| Formula | System | Functional | Remark | Result |
|---|---|---|---|---|
| surface reaction Rh(acac)3(ads) → Rh(acac)2(ads) + acac(ads) on Rh(111) at an initial B coverage of 23.5 nm⁻² | 1.57 nm² cell, acac: acetylacetonate | harmonic transition-state theory on optB88-vdW//rev-vdW-DF2 | the same calculation in rev-vdW-DF2 missed its lab check on clean surfaces' barriers; the surface itself rearranges; the layer has a lower arrangement that the search missed; the search may have missed a lower arrangement of the layer; DFT didn't follow the whole path; may be too fast, as any rise to the separated fragments isn't counted | log₁₀ of the forward rate constant kf (s⁻¹) at 200 °C 4.5; log₁₀ of the forward rate constant kf (s⁻¹) at 300 °C 6.0; log₁₀ of the forward rate constant kf (s⁻¹) at 400 °C 7.0 |
| the reaction N2H4* → NH2NH* + H* on Mo(110) precovered with 1.1 C6H6 per nm² | 1.75 nm² cell | harmonic transition-state theory on r²SCAN+rVV10//rev-vdW-DF2 | the same calculation in rev-vdW-DF2 missed its lab check on clean surfaces' barriers | log₁₀ of the forward rate constant kf (s⁻¹) at 200 °C 9.6; log₁₀ of the forward rate constant kf (s⁻¹) at 300 °C 10.2; log₁₀ of the forward rate constant kf (s⁻¹) at 400 °C 10.6; 300 °C reverse rate constant per site at unit coverages, log10(k/s⁻¹) -3.7 |
| C₂H₆* → 2 CH₃* on Ir(100) | - | harmonic transition-state theory on optB88-vdW//rev-vdW-DF2 | the same calculation in rev-vdW-DF2 missed its lab check on barriers; only an estimate, as no saddle converged | log₁₀ of the forward rate constant kf (s⁻¹) at 200 °C -3.5; log₁₀ of the forward rate constant kf (s⁻¹) at 300 °C -0.8; log₁₀ of the forward rate constant kf (s⁻¹) at 400 °C 1.1; 300 °C reverse rate constant per site at unit coverages, log10(k/s⁻¹) -0.5; log10 γ at 300 °C, γ = reaction probability per gas-surface collision -11.9 |
| the reaction RuH2(PF3)4* → RuH(PF3)4* + H* on Ru(0001) precovered with 7.5 O per nm² | 1.59 nm² cell | harmonic transition-state theory on RPBE//rev-vdW-DF2 | an adsorbed state may be short-lived; it may split as it lands; may be too fast, as any rise to the separated fragments isn't counted; the reactant is unbound in this method, so this means little | log₁₀ of the forward rate constant kf (s⁻¹) at 200 °C 6.5; log₁₀ of the forward rate constant kf (s⁻¹) at 300 °C 7.7; log₁₀ of the forward rate constant kf (s⁻¹) at 400 °C 8.4 |